When a substitutional selenium impurity at the sulfur site (SeS) in BaPd2S4 [P2_1/m] (site 2e at 0.8 0.25 0.51, in the growth that favours it most) is calculated with r²SCAN with HSE06 band edges, the formation energy E_f of the defect with charge 0 for a Fermi level at the top of the valence band is -0.05 eV.
When PaOBr2 [R3m] is calculated with r²SCAN+rVV10, the site-resolved magnetic moment (Pa) is 0.64 Bohr magnetons.
When Ag vacancy in Ag2GaBS4 [I-4] (site 2c at 0 0.5 0.25, in the growth that favours it most) is calculated with r²SCAN with HSE06 band edges, the formation energy E_f of the defect with charge 0 for a Fermi level at the top of the valence band is 1.12 eV and the formation energy E_f of the defect with charge -1 for a Fermi level at the top of the valence band is 1.26 eV.
We ran r²SCAN with HSE06 band edges on F on S's site in La3BeAlS7 [P63] (site 6c at 0.11 0.59 0.28, in the growth that favours it most) (remark: further charges may be stable) and found that its formation energy E_f of the defect with charge +1 for a Fermi level at the top of the valence band is -1.37 eV.